DFT results

HSE06 run on interstitial H near the interface of SiO2 on Si(110), 7.7 Å into the Si from interface 1, bonded to 2 Si at charge +1, bonded to 1 Si at charge -1 (remark: one site in one model; this method missed its lab check) finished: (+1/-1) charge transition level above the Si VBM = 0.79 eV, Ec − E(+1/-1), Si = 0.34 eV, ε(+1/-1) − E_VBM, a-SiO2 = 4.34 eV, (+1/-1) charge transition level below the CBM of amorphous SiO2 = 3.13 eV
HSE06 run on a Si dangling bond (backed by three Si) near the interface of La-doped HfO2/SiO2 on Si(001), 0.7 Å into the Si from interface 4, the lower (001) face of Si against SiO2 (remark: one site in one model; this method failed its lab check) finished: (+1/0) charge transition level above the Si VBM = 0.14 eV, Ec − E(+1/0), Si = 0.98 eV, ε(+1/0) − E_VBM, a-HfO2 = 2.89 eV, (+1/0) charge transition level below the CBM of amorphous HfO2 = 2.66 eV, ε(+1/0) − E_VBM, a-SiO2 = 3.84 eV, (+1/0) charge transition level below the CBM of amorphous SiO2 = 3.63 eV